formula; space group; system; functional; remark; result
scandium orthoniobate; Cmc21; biaxially strained by +2.4% in the (001) plane, cell otherwise fixed; HSE06; -; "mean nearest-neighbor separation 1.935 Å; first-shell O bond distance (max.) 2.307 Å"
V5S4; I4/m; -; vdW-DF-cx; doubtful: it includes the strain energy of another functional's geometry; ΔHf -1.08 eV per atom
cubic perovskite barium metasilicate; -; -; mBJ; -; electron effective mass m* 0.28 m_e
LiYS2; I-42d; -; PET-OMat-S (machine-learned potential); -; "Voigt–Reuss–Hill shear modulus 7.12 GPa; E_VRH 19.88 GPa; c11 33.16 GPa; c12 30.28 GPa; c13 28.82 GPa; c33 49.57 GPa"
Cs2HgSe; Fm-3m; -; PBEsol; -; ΔHf -0.77 eV per atom
Lu2HfN3; P-3m1; in the unit cell of Y2HfN3; r2SCAN+SOC; -; DOS within ~0.2 eV of EF 0.171 states/eV per atom
HfTi3P2; I4mm; -; PBEsol; -; computed bandgap 0.00 eV
Ta2Ru; P-3m1; -; r2SCAN+SOC; doubtful: it includes the strain energy of another functional's geometry; total energy with respect to the I4/mmm structure -0.47 meV atom⁻¹
Al4AsBi3; R3m; -; SevenNet-l3i5 (machine-learned potential); -; "Voigt–Reuss–Hill shear modulus 11.81 GPa; E_VRH 32.31 GPa; c11 51.84 GPa; c12 29.79 GPa; c13 34.54 GPa; c33 73.01 GPa"
GaAl2P2Sb; I-4m2; -1.2% axial strain in the [001] direction; rSCAN; -; volume 23.0 Å³/atom
Ag5Pd; R32; -; PBEsol; -; DOS within ~0.2 eV of EF 0.289 states/eV per atom
NaScBi2O6; R3; +3% equibiaxial strain in (0001); SCAN0; -; computed bandgap 2.32 eV